Calculated properties

## FeYBa₂O₅ (space group No. 14)
r2SCAN+U results
bulk elastic modulus: 79 GPa

## Zn₃HfMg₂ (space group No. 123)
r2SCAN results
bulk elastic modulus: 74 GPa

## TlMgLa (space group No. 189)
r2SCAN results
bulk elastic modulus: 51 GPa

## Au₄MnMg (space group No. 123)
r2SCAN results
bulk elastic modulus: 118 GPa

## TaLaCa₂O₆ (space group No. 148)
r2SCAN results
bulk elastic modulus: 134 GPa

## V₂PdO₆ (space group No. 15)
r2SCAN results
bulk elastic modulus: 59 GPa

## CaPd2F8 (space group C2/m)
r2SCAN results
bulk elastic modulus: 47 GPa

## Zn₃Y (space group No. 62)
r2SCAN results
bulk elastic modulus: 81 GPa

## Co₃YGeB (space group No. 191)
r2SCAN results
bulk elastic modulus: 181 GPa

## Al₂Zr₃O (space group No. 213)
r2SCAN results
bulk elastic modulus: 144 GPa

## Al₃Au₄Cu (space group No. 139)
r2SCAN results
bulk elastic modulus: 146 GPa

## ZrAu₃Te₄ (space group No. 215)
r2SCAN+rVV10 results
bulk elastic modulus: 33 GPa

## Ru5CuGa6 (space group Immm)
r2SCAN results
bulk elastic modulus: 207 GPa

## Sn₂CaF₆ (space group No. 2)
r2SCAN+rVV10 results
bulk elastic modulus: 28 GPa

## Al₅Ca₄ (space group No. 194)
r2SCAN results
bulk elastic modulus: 44 GPa

## In₃Ni₂Sr₂ (space group No. 12)
r2SCAN results
bulk elastic modulus: 56 GPa